When an In dopant on a C site (In_C) in 3C-carborundum (q = +2, S = 3/2, without phonon–carrier scattering, n_def = 1×10²⁰ cm⁻³) is calculated with PBEsol (partly with r2SCAN force constants) + T-matrix and Boltzmann transport (remark: the same calculation in r2SCAN missed its lab check on dopants that give free carriers; the defect's scattering is probably a little low; leaves out scattering by the defect's spin or reorientation; may not be converged in the phonon mesh; from a small supercell, whose images affect the defect strongly), the kL (T = 300 K, boundary scattering length 20 nm) is 27.7 W/m·K, the kL (T = 300 K, boundary scattering length 100 nm) is 59.2 W/m·K and the kL (T = 300 K, boundary scattering length 1000 nm) is 97.3 W/m·K.

When Be on In's site in ZnInGaO4 [R3m] (ordered model, charge -1, Be relaxed off the site, no free-carrier scattering, averaged over directions) is calculated with HSE06 (partly with r2SCAN force constants) + T-matrix and Boltzmann transport (remark: the same calculation in r2SCAN missed its lab check on dopants that give free carriers; the defect's scattering is probably a little low; the real, disordered material conducts heat much less well), the lattice thermal conductivity at 300 K for a defect concentration of 1 × 10¹⁷ cm⁻³ is 25.4 W/m·K, the κ_lat(300 K) at a defect concentration of 1×10¹⁸ cm⁻³ is 25.3 W/m·K, the lattice thermal conductivity at 300 K for a defect concentration of 1 × 10¹⁹ cm⁻³ is 24.7 W/m·K, the lattice heat conductivity for 1 × 10²⁰ defects per cubic centimetre at 300 K is 20.9 W/m·K and the lattice part of the thermal conductivity at 300 K with 1 × 10²¹ defects per cm³ is 12.0 W/m·K.

We ran r2SCAN + T-matrix and Boltzmann transport on an interstitial H atom (H_i) in zinc-blende aluminum monophosphide (q = +1, n_def = 1 × 10²⁰ cm⁻³, no scattering by free carriers) (remark: this method missed its lab check on dopants that give free carriers; the defect's scattering is probably a little low; rough, as an atom is too loosely held to be harmonic) and found that its kL (T = 300 K, boundary scattering length 20 nm) is 11.2 W/m·K, its kL (T = 300 K, boundary scattering length 100 nm) is 22.1 W/m·K and its kL (T = 300 K, boundary scattering length 1000 nm) is 31.7 W/m·K.

We ran HSE06 (partly with r2SCAN force constants) + T-matrix and Boltzmann transport on an Au dopant on an Al site (Au_Al) in sapphire (aluminum(III) oxide) (+2 charge state, 1 × 10²⁰ defects per cm³, excluding scattering by free carriers, isotropic average) (remark: the same calculation in r2SCAN missed its lab check on dopants that give free carriers; the defect's scattering is probably a little low; may not be converged in the phonon mesh) and found that its κ_lat at 300 K with the defect modeled as a pure force-constant perturbation is 33.1 W/m·K.

We ran r2SCAN + T-matrix and Boltzmann transport on a B dopant on a Ga site (B_Ga) in corundum-type gallium sesquioxide (1 x 10^20 uncharged defects per cm³, boron relaxed away from the ideal site, mean over crystal directions) (remark: this method missed its lab check; the change in the bonds probably reaches beyond the atoms calculated) and found that its LTC at 300 K with the defect modelled solely by its mass difference ΔM is 15.8 W/m·K and its κ_lat at 300 K with the defect modeled as a pure force-constant perturbation is 13.7 W/m·K.

We ran PBEsol (partly with r2SCAN force constants) + T-matrix and Boltzmann transport on P on O's site in MgO [Fm-3m] (neutral, 1 unpaired electron) (remark: the same calculation in r2SCAN missed its lab check; leaves out scattering by the defect's spin or reorientation; the change in the bonds probably reaches beyond the atoms calculated; sensitive to a small gap between the defect's levels) and found that its lattice thermal conductivity at 300 K for a defect concentration of 1 × 10¹⁷ cm⁻³ is 54.2 W/m·K, its κ_lat(300 K) at a defect concentration of 1×10¹⁸ cm⁻³ is 53.6 W/m·K, its lattice thermal conductivity at 300 K for a defect concentration of 1 × 10¹⁹ cm⁻³ is 49.3 W/m·K, its lattice heat conductivity for 1 × 10²⁰ defects per cubic centimetre at 300 K is 32.2 W/m·K and its lattice part of the thermal conductivity at 300 K with 1 × 10²¹ defects per cm³ is 11.7 W/m·K.

When substitutional K (K_C) in carbon [Fd-3m, #227] (q = +1, S = 2/2, without phonon–carrier scattering, n_def = 1×10²⁰ cm⁻³) is calculated with HSE06 (partly with r2SCAN force constants) + T-matrix and Boltzmann transport (remark: the same calculation in r2SCAN missed its lab check on dopants that give free carriers; leaves out scattering by the defect's spin or reorientation; from a small supercell, whose images affect the defect strongly; rough, as it relaxed to another structure than r2SCAN's; that move may be an artifact of one k-point), the kL (T = 300 K, boundary scattering length 20 nm) is 62.1 W/m·K, the kL (T = 300 K, boundary scattering length 100 nm) is 164 W/m·K and the kL (T = 300 K, boundary scattering length 1000 nm) is 311 W/m·K.

When a Co dopant on a B site (Co_B) in zinc-blende boron monophosphide [F-43m, #216] (q = +1, 1 unpaired spin, without phonon-carrier scattering) is calculated with PBEsol (partly with r2SCAN force constants) + T-matrix and Boltzmann transport (remark: the same calculation in r2SCAN missed its lab check on dopants that give free carriers; leaves out scattering by the defect's spin or reorientation; rough, as it's largely extrapolated to long waves; rough, as its spin state depends on the k-points), the lattice part of the thermal conductivity at 300 K with 1 × 10²¹ defects per cm³ is 26.2 W/m·K.

We ran HSE06 (partly with r2SCAN force constants) + T-matrix and Boltzmann transport on a H dopant on an As site (H_As) in ZB gallium monoarsenide (neutral, H relaxed off-center, resembling a vacancy-interstitial pair) (remark: the same calculation in r2SCAN missed its lab check; from a small supercell, whose images affect the defect strongly; rough, as an atom is too loosely held to be harmonic) and found that its lattice thermal conductivity at 300 K for a defect concentration of 1 × 10¹⁷ cm⁻³ is 45.9 W/m·K, its κ_lat(300 K) at a defect concentration of 1×10¹⁸ cm⁻³ is 43.4 W/m·K, its lattice thermal conductivity at 300 K for a defect concentration of 1 × 10¹⁹ cm⁻³ is 31.7 W/m·K, its lattice heat conductivity for 1 × 10²⁰ defects per cubic centimetre at 300 K is 13.5 W/m·K and its lattice part of the thermal conductivity at 300 K with 1 × 10²¹ defects per cm³ is 4.03 W/m·K.

When an As dopant on a N site (As_N) in wurtzite aluminium nitride (direction-averaged, at a neutral defect density of 1e20 cm^-3) is calculated with r2SCAN + T-matrix and Boltzmann transport (remark: this method missed its lab check), the kL (T = 300 K, boundary scattering length 20 nm) is 27.6 W/m·K, the kL (T = 300 K, boundary scattering length 100 nm) is 54.7 W/m·K and the kL (T = 300 K, boundary scattering length 1000 nm) is 85.3 W/m·K.

When a Si dopant on a N site (Si_N) in zinc-blende boron nitride (+2 charge state with 3 unpaired e⁻, excluding scattering by free carriers) is calculated with HSE06 (partly with r2SCAN force constants) + T-matrix and Boltzmann transport (remark: the same calculation in r2SCAN missed its lab check on dopants that give free carriers; the defect's scattering is probably a little low; leaves out scattering by the defect's spin or reorientation; from a small supercell, whose images affect the defect strongly), the lattice thermal conductivity at 300 K for a defect concentration of 1 × 10¹⁷ cm⁻³ is 902 W/m·K, the κ_lat(300 K) at a defect concentration of 1×10¹⁸ cm⁻³ is 880 W/m·K, the lattice thermal conductivity at 300 K for a defect concentration of 1 × 10¹⁹ cm⁻³ is 752 W/m·K, the lattice heat conductivity for 1 × 10²⁰ defects per cubic centimetre at 300 K is 439 W/m·K and the lattice part of the thermal conductivity at 300 K with 1 × 10²¹ defects per cm³ is 182 W/m·K.

When an interstitial Si atom (Si_i) in zinc-blende indium monophosphide [F-43m, #216] (q = +2, n_def = 1 × 10²⁰ cm⁻³, no scattering by free carriers) is calculated with r2SCAN + T-matrix and Boltzmann transport (remark: this method missed its lab check on dopants that give free carriers; the defect's scattering is probably a little low), the kL (T = 300 K, boundary scattering length 20 nm) is 3.31 W/m·K, the kL (T = 300 K, boundary scattering length 100 nm) is 6.72 W/m·K and the kL (T = 300 K, boundary scattering length 1000 nm) is 14.3 W/m·K.